DFT results

crystal & case & functional & remark & result \\
\hline
a Si dangling bond (backed by two Si and one O) near the interface of HfO2/nitrided SiO2 on Si(001) & 0.4 Å into the Si from interface 4, the lower (001) face of Si against SiO2 & HSE & one site in one model; this method missed its lab check & isotropic Si-29 hyperfine coupling of the atom with the most spin (charge state 0) -480.9 MHz \\
V_O near the SiO$_2$/Si$_{0.75}$Ge$_{0.25}$(110) interface, Si$_{0.75}$Ge$_{0.25}$ strained to Si & d = 4.7 Å from interface 2 into a-SiO$_2$, local coordination 2 × Si & HSE & one site in one model; this method missed its lab check & isotropic Si-29 hyperfine coupling of the atom with the most spin (charge state +1) -1076.8 MHz \\
silicon dangling bond back-bonded to three silicon atoms near the interface of HfO$_2$ with Si(001) & 0.6 Å into the silicon from its upper (001) interface with HfO$_2$ (interface 1) & HSE & one site in one model; this method missed its lab check & isotropic Si-29 hyperfine coupling of the atom with the most spin (charge state 0) -261.6 MHz \\
oxygen vacancy near the SiO$_2$/Si(110) interface & d = 5.5 Å from interface 2 into a-SiO$_2$, local coordination 2 × Si & HSE & one site in one model; this method missed its lab check & isotropic Si-29 hyperfine coupling of the atom with the most spin (charge state +1) -1135.8 MHz \\
N vacancy close to the interface between SiO$_2$ and the underlying Si$_3$N$_4$ & d = 0.7 Å from interface 1 into a-Si$_3$N$_4$, local coordination 3 × Si & HSE & one site in one model; this method missed its lab check & isotropic Si-29 hyperfine coupling of the atom with the most spin (charge state 0) -894.5 MHz \\
a Si vacancy near the interface of pseudomorphic Si0.5Ge0.5 on Si(001) & 3.4 Å into the Si from interface 1, at a site bonded to 4 Si & HSE & one site in one model; this method missed its lab check & isotropic Si-29 hyperfine coupling of the atom with the most spin (charge state +1) -286.7 MHz \\
interstitial H near the Al$_2$O$_3$/Si(001) interface & 7.9 Å into the Si from interface 2, the lower (001) face of Si against Al2O3, bonded to 2 Si at charge +1, bonded to 1 Si at charge -1 & HSE & one site in one model; this method missed its lab check & isotropic Si-29 hyperfine coupling of the atom with the most spin (charge state 0) -141.8 MHz \\
V_O near the a-HfO$_2$/a-SiO$_2$ interface & d = 3.1 Å from interface 1 into a-SiO$_2$, local coordination 2 × Si & HSE & one site in one model; this method missed its lab check & isotropic Si-29 hyperfine coupling of the atom with the most spin (charge state -1) -1094.9 MHz \\
H interstitial near the interface between HfO$_2$/SiO$_2$ and Si$_{0.75}$Ge$_{0.25}$(001) strained to Si & site in Si$_{0.75}$Ge$_{0.25}$, distance to interface 4 = 0.4 Å, lower (001) face next to SiO$_2$, q = +1: bound to 2 Si, q = -1: bound to 1 Si & HSE & one site in one model; this method missed its lab check & isotropic Si-29 hyperfine coupling of the atom with the most spin (charge state 0) -221.0 MHz \\
C vacancy near the interface of SiO$_2$ on the (0001) and (000-1) faces of 4H-SiC & 3.8 Å beneath the SiO$_2$-covered (0001) Si face of 4H-SiC, interface 1, site coordinated to 4 Si & HSE & one site in one model; this method missed its lab check & isotropic Si-29 hyperfine coupling of the atom with the most spin (charge state -1) -340.4 MHz \\
O vacancy near the interface in Hf$_{0.5}$Zr$_{0.5}$O$_2$/SiO$_2$/Si(001) & 2.6 Å into the amorphous SiO2 from interface 3, the second interface of SiO2 with Hf0.5Zr0.5O2, at a site bonded to 1 Hf + 1 Si & HSE & one site in one model; this method missed its lab check & isotropic Si-29 hyperfine coupling of the atom with the most spin (charge state +1) -665.7 MHz \\
Ge vacancy close to the interface of a Si$_{0.75}$Ge$_{0.25}$ epilayer pseudomorphically strained to Si(001) & depth 0.7 Å in Si$_{0.75}$Ge$_{0.25}$ from interface 1, 4 Si nearest neighbours & HSE & one site in one model; this method missed its lab check & isotropic Si-29 hyperfine coupling of the atom with the most spin (charge state +1) -267.2 MHz \\
an O vacancy with added H near the interface of Si4O5N2 on Si(001) & 0.3 Å into the amorphous Si4O5N2 from interface 1 & HSE & one site in one model; this method missed its lab check & isotropic Si-29 hyperfine coupling of the atom with the most spin (charge state 0) -282.7 MHz \\
a Ga dangling bond (backed by three N) with Si in place of the Ga near the interface of SiO2 on the polar faces of GaN & 0.6 Å into the GaN from interface 1, the Ga face, (0001), of GaN against SiO2 & HSE & one site in one model; this method missed its lab check & isotropic Si-29 hyperfine coupling of the atom with the most spin (charge state +1) -796.8 MHz \\
oxygen vacancy near the a-SiO$_2$/a-InGaZnO$_4$ interface (model 2) & z = 1.8 Å into a-SiO$_2$ (z = 0 at interface 2), bonding neighbors: 1 In, 1 Si & HSE & one site in one model; this method missed its lab check & isotropic Si-29 hyperfine coupling of the atom with the most spin (charge state +1) -1163.5 MHz \\